Calculated properties

crystal & case & theory & remark & result \\
\hline
cluster of 6 Ta atoms on a WS₂ monolayer & best structure from the search, no reaction with the substrate & HSE06+D3(BJ)//r2SCAN+rVV10 & the same calculation in r2SCAN+rVV10 missed its lab check; rests on an intact structure that is metastable against reacting with the surface & −E_form per atom of the adsorbed cluster, relative to isolated adatoms (positive = stable) 3.20 eV; mean adsorption energy per atom relative to free atoms (positive = exothermic) 5.49 eV \\
a 4-atom Co cluster on θ-TaN(0001), with a full layer of NH in the places of the next N & lowest form found, unreacted with the surface & r2SCAN+rVV10 & this method missed its lab check; a lower flat form between the capping groups may have been missed; the program warned about an electronic state; the slab's magnetism may be an artefact; a cluster changed between flat and heaped in this method; its magnetic state differs between methods; an idealized termination & −E_form per atom of the adsorbed cluster, relative to isolated adatoms (positive = stable) 0.02 eV; energy required to detach a single atom from the cluster onto the bare surface as an isolated adatom -0.55 eV; mean adsorption energy per atom relative to free atoms (positive = exothermic) 2.98 eV \\
a 5-atom Al cluster on Rh(111) & lowest form found, unreacted with the surface & r2SCAN+rVV10 & this method missed its lab check; a larger cell may hold a lower, longer shape; the program warned about an electronic state; the slab's magnetism may be an artefact & −E_form per atom of the adsorbed cluster, relative to isolated adatoms (positive = stable) 0.17 eV; energy required to detach a single atom from the cluster onto the bare surface as an isolated adatom 0.29 eV; per-atom energy with the bulk metal as zero -1.18 eV; mean adsorption energy per atom relative to free atoms (positive = exothermic) 4.92 eV; energy required to break up into separate 3- and 2-atom clusters on the surface 0.36 eV \\
Ir cluster with 3 atoms on H-covered Si(110), at one H per top Si atom & lowest energy found, reactions with the surface allowed & rev-vdW-DF2 & the same calculation in r2SCAN+rVV10 missed its lab check; it reacts with the surface, and a lower structure may well be missing & −E_form per atom of the adsorbed cluster, relative to isolated adatoms (positive = stable) 1.06 eV; per-atom energy with the bulk metal as zero 1.04 eV; mean adsorption energy per atom relative to free atoms (positive = exothermic) 6.67 eV \\
Al_4 cluster on a 1T-PtSe₂ monolayer & best structure from the search, no reaction with the substrate & r2SCAN+rVV10 & this method missed its lab check; rests on an intact structure that is metastable against reacting with the surface; the flat form isn't level & −E_form per atom of the adsorbed cluster, relative to isolated adatoms (positive = stable) 0.47 eV; energy required to detach a single atom from the cluster onto the bare surface as an isolated adatom 0.88 eV; per-atom energy with the bulk metal as zero 1.25 eV; mean adsorption energy per atom relative to free atoms (positive = exothermic) 2.48 eV; energy required to break up into separate 2- and 2-atom clusters on the surface 1.50 eV \\
a 4-atom Cu cluster on hydroxylated monoclinic HfO2(-111), with 2.3 terminal OH and 2.3 bridging OH per nm² & lowest form found, unreacted with the surface & HSE06+D3(BJ)//r2SCAN+rVV10 & the same calculation in r2SCAN+rVV10 missed its lab check & −E_form per atom of the adsorbed cluster, relative to isolated adatoms (positive = stable) 1.23 eV; mean adsorption energy per atom relative to free atoms (positive = exothermic) 2.31 eV; energy required to break up into separate 2- and 2-atom clusters on the surface 0.86 eV \\
a 4-atom Ir cluster on α-cristobalite SiO2(101) with 4.9 single silanols per nm² & lowest form found, unreacted with the surface & rev-vdW-DF2 & the same calculation in r2SCAN+rVV10 missed its lab check; may include a change of the surface itself; rests on an intact structure that is metastable against reacting with the surface & −E_form per atom of the adsorbed cluster, relative to isolated adatoms (positive = stable) 2.67 eV; energy required to detach a single atom from the cluster onto the bare surface as an isolated adatom 4.18 eV \\
Cu4 cluster on Al(111) & best structure from the search, no reaction with the substrate & RPBE & the same calculation in r2SCAN+rVV10 missed its lab check & −E_form per atom of the adsorbed cluster, relative to isolated adatoms (positive = stable) 0.33 eV; energy required to detach a single atom from the cluster onto the bare surface as an isolated adatom 0.43 eV; per-atom energy with the bulk metal as zero 0.26 eV; mean adsorption energy per atom relative to free atoms (positive = exothermic) 2.77 eV; energy required to break up into separate 2- and 2-atom clusters on the surface 0.65 eV \\
supported Bi_3 cluster on bare α-Al₂O₃(0001) & best structure from the search, no reaction with the substrate & r2SCAN+rVV10 & this method missed its lab check; the flat form isn't level & −E_form per atom of the adsorbed cluster, relative to isolated adatoms (positive = stable) 1.22 eV; energy required to detach a single atom from the cluster onto the bare surface as an isolated adatom 1.79 eV; mean adsorption energy per atom relative to free atoms (positive = exothermic) 2.11 eV \\
Al6 cluster on freestanding monolayer MoS₂ with one in 16 top S atoms missing & best structure from the search, no reaction with the substrate & PBEsol & the same calculation in r2SCAN+rVV10 missed its lab check; each separated part has a vacancy of its own & −E_form per atom of the adsorbed cluster, relative to isolated adatoms (positive = stable) 0.00 eV; energy required to detach a single atom from the cluster onto the bare surface as an isolated adatom -0.17 eV; energy required to break up into separate 4- and 2-atom clusters on the surface -1.24 eV; energy required to break up into separate 3- and 3-atom clusters on the surface -1.00 eV \\
3-atom Co cluster on Ru(0001), with a full layer of H in fcc hollows & lowest energy found, reactions with the surface allowed & r2SCAN+rVV10 & this method missed its lab check; it reacts with the surface, and a lower structure may well be missing & −E_form per atom of the adsorbed cluster, relative to isolated adatoms (positive = stable) 0.78 eV; mean adsorption energy per atom relative to free atoms (positive = exothermic) 3.94 eV \\
cluster of 6 Cu atoms on a MoTe₂ monolayer & best structure from the search, no reaction with the substrate & PBEsol & the same calculation in r2SCAN+rVV10 missed its lab check & −E_form per atom of the adsorbed cluster, relative to isolated adatoms (positive = stable) 0.95 eV; per-atom energy with the bulk metal as zero 1.38 eV; mean adsorption energy per atom relative to free atoms (positive = exothermic) 2.69 eV; energy required to break up into separate 4- and 2-atom clusters on the surface 2.34 eV; energy required to break up into separate 3- and 3-atom clusters on the surface 2.54 eV \\
cluster of 5 Ag atoms on a WSe₂ monolayer & best structure from the search, no reaction with the substrate & PBEsol & the same calculation in r2SCAN+rVV10 missed its lab check; the flat form isn't level & −E_form per atom of the adsorbed cluster, relative to isolated adatoms (positive = stable) 1.03 eV; energy required to detach a single atom from the cluster onto the bare surface as an isolated adatom 1.36 eV; per-atom energy with the bulk metal as zero 1.37 eV; mean adsorption energy per atom relative to free atoms (positive = exothermic) 1.72 eV; energy required to break up into separate 3- and 2-atom clusters on the surface 1.61 eV \\
a 4-atom Ir cluster on bare TiN(111), ending in Ti & lowest form found, unreacted with the surface & RPBE & the same calculation in r2SCAN+rVV10 missed its lab check; a larger cell may hold a lower, longer shape; the slab's magnetism may be an artefact & −E_form per atom of the adsorbed cluster, relative to isolated adatoms (positive = stable) 0.01 eV; energy required to detach a single atom from the cluster onto the bare surface as an isolated adatom 0.06 eV; per-atom energy with the bulk metal as zero -0.71 eV; mean adsorption energy per atom relative to free atoms (positive = exothermic) 7.24 eV; energy required to break up into separate 2- and 2-atom clusters on the surface 0.27 eV \\
Al3 supported on 4H-SiC(0001) with one H bonded to every surface Si atom & best structure from the search, no reaction with the substrate & r2SCAN+rVV10 & this method missed its lab check & −E_form per atom of the adsorbed cluster, relative to isolated adatoms (positive = stable) 1.19 eV; energy required to detach a single atom from the cluster onto the bare surface as an isolated adatom 1.98 eV; per-atom energy with the bulk metal as zero 2.25 eV; mean adsorption energy per atom relative to free atoms (positive = exothermic) 1.49 eV \\
Ru_5 on clean rutile TiO₂(110) & best structure from the search, no reaction with the substrate & r2SCAN+rVV10 & this method missed its lab check; depends on the slab's thickness & −E_form per atom of the adsorbed cluster, relative to isolated adatoms (positive = stable) 1.74 eV; energy required to detach a single atom from the cluster onto the bare surface as an isolated adatom 2.54 eV; per-atom energy with the bulk metal as zero 2.42 eV; mean adsorption energy per atom relative to free atoms (positive = exothermic) 4.25 eV; energy required to break up into separate 3- and 2-atom clusters on the surface 2.60 eV \\